Q: What does HSE12s+SOC give for Zr3Ni4Si2 (P31m)?
A: The DOS near EF (about ±0.4 eV) is 0.554 states/eV per atom.

Task: estimate the HSE06 hybrid DFT result for Li_Si in HfNi2Si2 (I4/mmm) (10% Li doping).
Answer: DOS near EF (about ±0.4 eV) 0.396 states/eV per atom

Q: What does DFT (PBEsol) give for Zn_Ge in SrCo2GeP (I4mm) (on 1 of 5 sublattice sites)?
A: The DOS near EF (about ±0.4 eV) is 0.604 states/eV per atom.

Q: What does vdW-DF3-opt2 give for Y_Sc[0] in YSc2InN (P4/mmm) (supercell size: 30 atoms)?
A: The DOS near EF (about ±0.4 eV) is 0.478 states/eV per atom.

Task: estimate the r2SCAN+D3(BJ) result for TaSn4S7Se3 (P3m1).
Answer: DOS near EF (about ±0.4 eV) 0.172 states/eV per atom

Q: What does optPBE-vdW give for Al_Ga in V5Ga2Si (I4/mcm) (12.5% Al doping)?
A: The DOS near EF (about ±0.4 eV) is 0.631 states/eV per atom.

Task: estimate the r2SCAN meta-GGA result for Nb_Cr (8-fold site) in Cr5BSi3 (P6_3/mcm) (on 1 of 20 sublattice sites).
Answer: DOS near EF (about ±0.4 eV) 0.631 states/eV per atom, near-EF spin polarization 19.29 % and maximum local spin moment 1.470 μB

Task: estimate the r2SCAN+SOC result for AgCu2O4 (C2/c).
Answer: DOS near EF (about ±0.4 eV) 0.371 states/eV per atom

Task: estimate the HSE06 hybrid DFT result for Li3BaNb4O12 (Im-3).
Answer: DOS near EF (about ±0.4 eV) 0.124 states/eV per atom

Q: What does r2SCAN meta-GGA give for V_Rh[0] (site 4 of 4) in Ru2Rh9Pt (P4/mmm) (supercell size: 48 atoms)?
A: The DOS near EF (about ±0.4 eV) is 1.201 states/eV per atom.

Q: What does r2SCAN+SOC give for WMoGe2Si2 (Amm2)?
A: The DOS near EF (about ±0.4 eV) is 0.147 states/eV per atom.

Task: estimate the BEEF-vdW result for O_i[0] in AuAg12Sn6 (R-3) (supercell size: 38 atoms).
Answer: DOS near EF (about ±0.4 eV) 0.337 states/eV per atom